Calculated properties

DFT-r2SCAN gives an O atom (bonded to 1 Ga and 2 Zn; 2.88 Å from the defect) at interstitial H (charge +1; as a hydroxyl; nearest metals Zn at 2.6 Å, In at 2.6 Å, In at 2.7 Å, Zn at 2.9 Å and Zn at 3.1 Å) in amorphous InGaZnO4 of low density (5.24 g/cm³) (remark: such values missed their lab check; a learned potential made the glass) a ¹⁷O quadrupole coupling C_Q (eQV_zz/h) of -4.60 MHz and an electric field gradient asymmetry parameter of 0.83.